Calculated properties

When cesium bismuth zinc telluride (CsBiZnTe<sub>3</sub>) [Cmcm] is calculated with r²SCAN+rVV10, the computed least direct gap with spin-orbit coupling is 0.44 eV.
When Rb4AgAuAs2 [C2/m] is calculated with r²SCAN+rVV10, the computed least direct gap with spin-orbit coupling is 1.26 eV.